First-principles data

Crystal; System; Theory; Remark; Result
the reaction MoO2F2* → MoO2F* + F* on Mo(110) precovered with 10.7 F per nm²; 1.12 nm² cell; RPBE//rev-vdW-DF2; "the layer has a lower arrangement that the search missed; the saddle has no imaginary mode on a rigid slab; the layer rearranges into a higher form than its reference, and a lower one may exist; an earlier saddle may be higher"; "energy of the transition state relative to the gas-phase reactant -1.05 eV; energy of the transition state less that on the clean surface, both relative to the gas 0.98 eV"
RhCl(CO)2(ads) → Rh(CO)2(ads) + Cl(ads) on Rh(211) at an O precoverage of 7.5 nm⁻²; 1.07 nm² surface supercell; RPBE//rev-vdW-DF2; "the barrier may be too high, as the path starts above the reactants' lowest state; the layer rearranges into a higher form than its reference, and a lower one may exist"; energy of the transition state relative to the gas-phase reactant -0.80 eV
H2O2(ads) → OOH(ads) + H(ads) on Ir(111) at a PF3 precoverage of 2.9 nm⁻²; 1.03 nm² surface supercell; optB88-vdW//rev-vdW-DF2; "the same calculation in rev-vdW-DF2 missed its lab check on clean surfaces' barriers; any barrier to entering the layer is left out; a reactant or product has no intact minimum; further bonds break past the saddle"; energy of the transition state relative to the gas-phase reactant -0.05 eV
CH3OH(ads) → CH3O(ads) + H(ads) on Ru(0001) at a CO precoverage of 5.9 nm⁻²; 1.02 nm² surface supercell; r2SCAN+rVV10//rev-vdW-DF2; "the same calculation in rev-vdW-DF2 missed its lab check on clean surfaces' barriers; any barrier to entering the layer is left out"; energy of the transition state relative to the gas-phase reactant -0.17 eV